[GGA-PBEsol] ZrSiC2 [No. 186]: energy of formation = 0.00 eV per atom
[SevenNet-l3i5 (machine-learned potential)] CdSbSnBr [Pmmn]: energy of formation = -0.27 eV per atom